formula	system	theory	remark	result
the reaction MoO(NH)(OH)Cl* → MoO(NH)Cl* + OH* on Mo/N-terminated β-Mo2N(001)	-	harmonic transition-state theory on optB88-vdW//rev-vdW-DF2	the same calculation in rev-vdW-DF2 missed its lab check on barriers	log10(k_1/s⁻¹), forward step, T = 200 °C 3.3; log10(k_1/s⁻¹), forward step, T = 300 °C 5.0; log10(k_1/s⁻¹), forward step, T = 400 °C 6.2; log10 k_b (s⁻¹ per site, unit coverages) at 300 °C 12.0
monocation [Cu(C₂H₄N₄)(OH)(H₂O)₃]⁺ in water solution	square pyramidal, doublet, ligand bound by 1 ring N, protonated at ring N; ligand, in any protonation state: 3-amino-1,2,4-triazole	ωB97M-V/SMD//B3LYP-D4 with no outer waters	-	Cu–N(ring) WBI 0.26; Cu-OH bond order (Wiberg) 0.32; min. Cu–O(aqua) Wiberg bond order (WBO) 0.06; maximum Cu–OH₂ Wiberg bond index 0.15